{"formula": "gaseous AlH2(SH)", "case": "name: dihydrido(sulfanyl)aluminium", "xc": "binary-encounter-Bethe (BEB) theory on G0W0 levels//ωB97X-D3(BJ)", "remark": "not checked against measurements", "total electron-impact ionization cross section Q_ion(100 eV) [Å²]": 7.57, "total electron-impact ionization cross section Q_ion(200 eV) [Å²]": 5.52, "total electron-impact ionization cross section Q_ion(500 eV) [Å²]": 3.03, "total electron-impact ionization cross section Q_ion(1000 eV) [Å²]": 1.78}
{"formula": "gaseous ICl2", "case": "name: iodine dichloride", "xc": "binary-encounter-Bethe (BEB) theory on G0W0 levels//ωB97X-D3(BJ)", "remark": "not checked against measurements", "total electron-impact ionization cross section Q_ion(100 eV) [Å²]": 11.5, "total electron-impact ionization cross section Q_ion(200 eV) [Å²]": 8.62, "total electron-impact ionization cross section Q_ion(500 eV) [Å²]": 4.82, "total electron-impact ionization cross section Q_ion(1000 eV) [Å²]": 2.86}
{"formula": "gaseous Sb(CF3)Cl2", "case": "name: dichloro(trifluoromethyl)antimony", "xc": "binary-encounter-Bethe (BEB) theory on G0W0 levels//ωB97X-D3(BJ)", "remark": "not checked against measurements", "total electron-impact ionization cross section Q_ion(100 eV) [Å²]": 15.1, "total electron-impact ionization cross section Q_ion(200 eV) [Å²]": 12.4, "total electron-impact ionization cross section Q_ion(500 eV) [Å²]": 7.51, "total electron-impact ionization cross section Q_ion(1000 eV) [Å²]": 4.62}
{"formula": "gaseous Si(OH)2(OMe)2", "case": "name: dihydroxydimethoxysilane", "xc": "binary-encounter-Bethe (BEB) theory on G0W0 levels//ωB97X-D3(BJ)", "remark": "not checked against measurements", "total electron-impact ionization cross section Q_ion(100 eV) [Å²]": 15.8, "total electron-impact ionization cross section Q_ion(200 eV) [Å²]": 13.2, "total electron-impact ionization cross section Q_ion(500 eV) [Å²]": 8.02, "total electron-impact ionization cross section Q_ion(1000 eV) [Å²]": 4.93}
{"formula": "gaseous NiCl2(C2H4)", "case": "name: dichloro(ethylene)nickel", "xc": "binary-encounter-Bethe (BEB) theory on G0W0 levels//ωB97X-D3(BJ)", "remark": "not checked against measurements", "total electron-impact ionization cross section Q_ion(100 eV) [Å²]": 14.7, "total electron-impact ionization cross section Q_ion(200 eV) [Å²]": 12.2, "total electron-impact ionization cross section Q_ion(500 eV) [Å²]": 7.53, "total electron-impact ionization cross section Q_ion(1000 eV) [Å²]": 4.69}
{"formula": "gaseous Mn(O2CH)2", "case": "name: bis(formato)manganese", "xc": "binary-encounter-Bethe (BEB) theory on G0W0 levels//ωB97X-D3(BJ)", "remark": "not checked against measurements", "total electron-impact ionization cross section Q_ion(100 eV) [Å²]": 13.3, "total electron-impact ionization cross section Q_ion(200 eV) [Å²]": 11.7, "total electron-impact ionization cross section Q_ion(500 eV) [Å²]": 7.54, "total electron-impact ionization cross section Q_ion(1000 eV) [Å²]": 4.75}
{"formula": "gaseous FeF2", "case": "name: iron difluoride", "xc": "binary-encounter-Bethe (BEB) theory on G0W0 levels//ωB97X-D3(BJ)", "remark": "not checked against measurements", "total electron-impact ionization cross section Q_ion(100 eV) [Å²]": 5.98, "total electron-impact ionization cross section Q_ion(200 eV) [Å²]": 5.63, "total electron-impact ionization cross section Q_ion(500 eV) [Å²]": 3.88, "total electron-impact ionization cross section Q_ion(1000 eV) [Å²]": 2.52}
{"formula": "gaseous HfCl2(OMe)2", "case": "name: dichlorodimethoxohafnium", "xc": "binary-encounter-Bethe (BEB) theory on G0W0 levels//ωB97X-D3(BJ)", "remark": "not checked against measurements", "total electron-impact ionization cross section Q_ion(100 eV) [Å²]": 19.9, "total electron-impact ionization cross section Q_ion(200 eV) [Å²]": 16.0, "total electron-impact ionization cross section Q_ion(500 eV) [Å²]": 9.43, "total electron-impact ionization cross section Q_ion(1000 eV) [Å²]": 5.73}
{"formula": "gaseous GaMeCl2", "case": "name: dichloro(methyl)gallium", "xc": "binary-encounter-Bethe (BEB) theory on G0W0 levels//ωB97X-D3(BJ)", "remark": "not checked against measurements", "total electron-impact ionization cross section Q_ion(100 eV) [Å²]": 12.1, "total electron-impact ionization cross section Q_ion(200 eV) [Å²]": 9.69, "total electron-impact ionization cross section Q_ion(500 eV) [Å²]": 5.87, "total electron-impact ionization cross section Q_ion(1000 eV) [Å²]": 3.64}
{"formula": "gaseous SiF(OMe)", "case": "name: fluoro(methoxo)silicon", "xc": "binary-encounter-Bethe (BEB) theory on G0W0 levels//ωB97X-D3(BJ)", "remark": "not checked against measurements", "total electron-impact ionization cross section Q_ion(100 eV) [Å²]": 8.57, "total electron-impact ionization cross section Q_ion(200 eV) [Å²]": 7.11, "total electron-impact ionization cross section Q_ion(500 eV) [Å²]": 4.33, "total electron-impact ionization cross section Q_ion(1000 eV) [Å²]": 2.67}
{"formula": "gaseous GeH2MeCl", "case": "name: chloro(methyl)germane", "xc": "binary-encounter-Bethe (BEB) theory on G0W0 levels//ωB97X-D3(BJ)", "remark": "not checked against measurements", "total electron-impact ionization cross section Q_ion(100 eV) [Å²]": 10.3, "total electron-impact ionization cross section Q_ion(200 eV) [Å²]": 7.82, "total electron-impact ionization cross section Q_ion(500 eV) [Å²]": 4.42, "total electron-impact ionization cross section Q_ion(1000 eV) [Å²]": 2.63}
{"formula": "gaseous GaCl2(hfac)", "case": "name: dichloro(hexafluoroacetylacetonato)gallium", "xc": "binary-encounter-Bethe (BEB) theory on G0W0 levels//ωB97X-D3(BJ)", "remark": "not checked against measurements", "total electron-impact ionization cross section Q_ion(100 eV) [Å²]": 25.6, "total electron-impact ionization cross section Q_ion(200 eV) [Å²]": 22.5, "total electron-impact ionization cross section Q_ion(500 eV) [Å²]": 14.5, "total electron-impact ionization cross section Q_ion(1000 eV) [Å²]": 9.19}
{"formula": "gaseous [NbCl5]2", "case": "name: niobium pentachloride dimer", "xc": "binary-encounter-Bethe (BEB) theory on G0W0 levels//ωB97X-D3(BJ)", "remark": "not checked against measurements", "total electron-impact ionization cross section Q_ion(100 eV) [Å²]": 41.1, "total electron-impact ionization cross section Q_ion(200 eV) [Å²]": 31.7, "total electron-impact ionization cross section Q_ion(500 eV) [Å²]": 18.2, "total electron-impact ionization cross section Q_ion(1000 eV) [Å²]": 10.9}